Crystal & Symmetry & System & Functional & Remark & V/N [Å3/atom] \\
\hline
Co4AgRu5 & P4/mmm & +1% uniaxial strain along [100] & DFT-r2SCAN & doubtful & 12.8 \\
AtIBr$_2$ & Cmc2$_1$ & at 4 GPa & HSE06+D3(BJ) & - & 30.4 \\
Cu$_3$Ni$_3$Sn$_2$ & Pm & -1.2% biaxial strain in the (010) plane & PET-MAD-S 1.6 (machine-learned potential) & - & 13.0 \\
SnS$_2$ & R$\bar{3}$m & at 1 GPa & DFT (LDA) & - & 21.2 \\